Simulation summary

hydroxylated (101) face of α-cristobalite SiO2 with 4.9 OH nm⁻² present as single silanols, band of the Si-O stretch of OH bonded to Si (mixed with the bend of OH bonded to Si; motion of the slab's own bonds; one mode per cell) at the reacting site after the step O-MoOCl3* + H2S → O-MoOCl2(SH)* + HCl (earlier: MoOCl4 binds at O-H and loses Cl as HCl), cell area 1.6 nm² by DFT-PBEsol (remark: not checked against measurements; the product may have lower forms) => IR intensity per cell with the field normal to the surface 6.1 km/mol